First-principles data

With LAK, we obtain for a stack of orthorhombic Hf0.5Zr0.5O2 between TiN(111) electrodes (remark: one small model of the interface) a number of Bader electrons gained by the electrode per interface area of -6.11 per nm².
Calculations on an amorphous Al2O3 film with Mo(110) top and bottom electrodes with LAK (remark: one small model of the interface) yield a number of Bader electrons gained by the electrode per interface area of -2.28 per nm².